L12 PtCu3; PET-OMAD-S (machine-learned potential); bulk modulus 185 GPa
GaY3N4 (R-3m, No. 166), at the lattice parameters of Y3ScN4; PBEsol; elastic constant C11 267.4 GPa; elastic constant C12 127.3 GPa; elastic constant C13 63.66 GPa; elastic constant C33 318.0 GPa; elastic constant C44 48.47 GPa
Ni3CoSi4 (R3, No. 146), (0001)-plane biaxial strain: -1%; MACE-MPA-0 (machine-learned potential); volume 11 Å³ per atom
ScYbSi2 (Amm2, No. 38), (100)-plane biaxial strain: -0.75%; MACE-MPA-0 (machine-learned potential); energy relative to the unstrained cell 1.076 meV/atom; mean in-plane stress, positive in tension -1.151 GPa
TiWHf2O8 (Pm, No. 6), (001)-plane biaxial strain: -2.4%, cell clamped out of plane; r2SCAN; net moment 0.1 μB per atom
InB3N4 (Imm2), at 3 GPa; rev-vdW-DF2; hole mass (harmonic mean over directions) 0.734 m_e
Hf3Si3N8 (R3), +0.5% uniaxial strain along [1-100]; LDA; theoretical band gap 2.6 eV
Zr3TiO8 (I-42m), +1% biaxial strain in the (110) plane; PBEsol; volume 11 Å³ per atom
CdI2 (cadmium(II) iodide), isolated sheet; PBE (remark: without LO-TO splitting); top optical phonon 139 cm⁻¹
Li3CrS4 (P-43m); BLYP; energy of formation -1.1 eV per atom
Sn2RbCsI6 (P4/mmm, No. 123); LDA; volume 45 Å³ per atom
SnSiO4 (F-43m, No. 216); HSE06; theoretical band gap 4.6 eV
In3Ca2As3 (P4mm, No. 99), -1% strain applied along the [110] axis; r2SCAN; density of states within about 0.2 eV of the Fermi level 0.257 states/eV per atom
Sn2Zn2Ba (P4/nmm, No. 129), (001)-plane biaxial strain: -1%; PBEsol; lattice constant a 4.686 Å; lattice constant c 11.24 Å; density 6.798 g/cm³; mean distance to the nearest neighbour 2.881 Å; shortest distance from Zn to its first shell of neighbours 2.652 Å; longest distance from Zn to its first shell of neighbours 2.802 Å [lab value: unstrained Sn2Zn2Ba (CaBe2Ge2 type, P4/nmm): a = 4.69, c = 11.33 Å (X-ray diffraction), density = 6.63 g/cm³ (measured density)]
SnGeO4, isolated sheet, -1.6% uniaxial strain along the shortest lattice vector; rSCAN; ionization potential 9.0 eV
ScInCu2O4 (P-3m1, No. 164); r²SCAN+D3(BJ); lowest optical phonon at the zone centre (negative if imaginary) 44.24 cm⁻¹